DFT results

PET-OMat-S (machine-learned potential) predicts that TiV2CrN4 (R3m) has a lowest zone-center optical phonon frequency (negative if imaginary) of 94.38 cm^-1.
rigid-ion Morse (force field) gives BaSrSc4O8 (F-43m) an average volume per atom of 14.8 A^3/atom.
r²SCAN gives Nb5Ir7 (Pmm2) (-1.2% strain applied along the [010] axis) an average volume per atom of 15.5 A^3/atom.
HISS predicts that Mn2FePtNi8 (Cm) (biaxially strained by +1.6% in the (100) plane) has a magnetization M of 1.44 Bohr magnetons per atom.
HSE06 gives ordered MgTe0.2Se0.8 (Immm) (biaxially strained by -1% in the (100) plane) (remark: doubtful) an average electron effective mass of 0.27 m0.
PET-OMAD-S (machine-learned potential) predicts that In4Al3As6Sb (R3m) has a K0 of 56 GPa.
PBEsol gives Zr6CN5 (C2/m) (+1% uniaxial strain along [010]) a density of states within about 0.4 eV of the Fermi energy of 0.287 states/eV per atom, an E_strain of 1.402 meV/atom and an axial stress under uniaxial loading (tensile positive) of 3.886 GPa.
r²SCAN predicts that a sheet of CdCl2 has a heat of formation of -1.33 eV per atom.
MACE-MPA-0 (machine-learned potential) predicts that Sr4SiGeO8 (Cmmm) has an average volume per atom of 12.9 A^3/atom.
OFR2 gives ordered AlP0.5As0.5 (Pmn21) (-2.4% strain applied along the [010] axis) a harmonic mean of the directional hole effective masses of 0.403 m0.
PET-OMat-S (machine-learned potential) gives CsKZn2Sb2 (P-3m1) a heat of formation of -0.38 eV per atom.
r²SCAN gives LuCoC2 (P4/nmm) a ρ_calc of 10.04 g/cm³, a mean nearest-neighbour distance of 1.796 Å, a lattice constant a of 3.429 Å, a c of 7.254 Å and an average distance from the Co site to its 4 nearest neighbors of 2.013 Å.
As measured, Mg2SnO4 (spinel, Fd-3m) has a density of 4.864 g/cm³ (X-ray density). PBEsol predicts that Mg2SnO4 (P-3m1) has a ρ_calc of 4.563 g/cm³, a mean nearest-neighbour distance of 1.982 Å, a lattice constant a of 6.080 Å, a c of 5.259 Å and an average distance from the Sn site to its 4 nearest neighbors of 1.968 Å.
SG4 gives In4AlN4As (R3m) (-2.4% uniaxial strain along [0001]) an average volume per atom of 16.2 A^3/atom.
mBEEF gives HfPd2O6 (P-31m) a harmonic mean of the directional hole effective masses of 1.473 m0.
HSE06 gives CoPd3Ni4 (I4/mmm) a heat of formation of -0.20 eV per atom.